Calculated properties

compound, system, functional, remark, result
amorphous GeS2, "reaction Ge-S + H2 → Ge-H + H-S of one molecule with one Ge-S bond, at one 2.14 Å bond picked for a low product, with the attacked Ge bonded to 3 S, and the leaving S to 2 Ge at an angle of 104° to the bond", transition-state theory on r2SCAN+rVV10, not checked against measurements; a learned potential made the glass; the attacked bond doesn't fully break; no tunnelling or back reaction, "log10 of the prefactor in s⁻¹ (including the zero-point term, 900 °C) 8.9"
amorphous-phase Si₂N₂O, "reaction Si-N + HCl → Si-Cl + H-N of one molecule with one Si-N bond, at one 1.87 Å bond picked for a low product, with the attacked Si bonded to 1 O and 3 N, and the leaving N to 3 Si at angles of 89° and 153° to the bond", transition-state theory on r2SCAN+rVV10, not checked against measurements; a learned potential made the glass; no tunnelling or back reaction, "log10 of the prefactor in s⁻¹ (including the zero-point term, 25 °C) 13.8; log10 of the rate constant in s⁻¹ (once the molecule is beside the bond, 400 °C) 2.6; log10 of the rate per bond in s⁻¹ (in equilibrium with the gas at 1 bar, 400 °C) -6.3; log10 of the prefactor in s⁻¹ (including the zero-point term, 400 °C) 13.1; log10 of the rate constant in s⁻¹ (once the molecule is beside the bond, 900 °C) 6.9; log10 of the rate per bond in s⁻¹ (in equilibrium with the gas at 1 bar, 900 °C) -1.3"
amorphous-phase Ga₂O₃, "reaction Ga-O + H2S → Ga-SH + H-O of one molecule with one Ga-O bond, at one 2.01 Å bond picked as typical, with the attacked Ga bonded to 6 O, and the leaving O to 3 Ga at angles of 107° and 131° to the bond", transition-state theory on r2SCAN+rVV10, not checked against measurements; a learned potential made the glass; other bonds change too; no tunnelling or back reaction, "log10 of the prefactor in s⁻¹ (including the zero-point term, 25 °C) 13.5; log10 of the prefactor in s⁻¹ (including the zero-point term, 400 °C) 13.2; log10 of the prefactor in s⁻¹ (including the zero-point term, 900 °C) 13.1"
amorphous SiOCN with 11% H (modelled as Si40O40N18C10H14), "reaction Si-O + HBr → Si-Br + H-O of one molecule with one Si-O bond, at one 1.62 Å bond picked as typical, with the attacked Si bonded to 3 O and 1 N, and the leaving O to 2 Si at an angle of 120° to the bond", transition-state theory on r2SCAN+rVV10, not checked against measurements; the glass is a bond-switching model; the highest of 2 saddles; the attacked bond doesn't fully break; the search may have missed a lower form; no tunnelling or back reaction, "log10 of the prefactor in s⁻¹ (including the zero-point term, 25 °C) 12.4; log10 of the rate constant in s⁻¹ (once the molecule is beside the bond, 400 °C) -9.7; log10 of the rate per bond in s⁻¹ (in equilibrium with the gas at 1 bar, 400 °C) -13.7; log10 of the prefactor in s⁻¹ (including the zero-point term, 400 °C) 12.3; log10 of the rate constant in s⁻¹ (once the molecule is beside the bond, 900 °C) -0.4; log10 of the rate per bond in s⁻¹ (in equilibrium with the gas at 1 bar, 900 °C) -5.5"
a-SiO₂ with OH:Si = 1:6 (Si₃₆O₇₅H₆ cell), "reaction Si-OH + H2S → Si-SH + H2O of one molecule with one Si-OH bond, at one 1.61 Å bond picked as typical, with the attacked Si bonded to 4 O, and the leaving O to 1 H and 1 Si at an angle of 117° to the bond", transition-state theory on r2SCAN+rVV10, not checked against measurements; the glass is a bond-switching model; the highest of 2 saddles; a higher saddle may lie on the way; no tunnelling or back reaction, "log10 of the prefactor in s⁻¹ (including the zero-point term, 900 °C) 12.0"